First-principles data

compound, system, theory, Si(central)–As(leaving) bond length [Å], abs(ν_imag) [cm^-1]
first transition state in the aqueous cleavage of the Si-As bond of SiH2(OH)-AsH2 (a cluster model of arsenic-doped silicon) by acid hydrolysis with H3O⁺, "3 further explicit waters, etchant at 1 mol/L, associative path; at this point: 2 H transfers", B3LYP-D4/C-PCM, 2.388, 825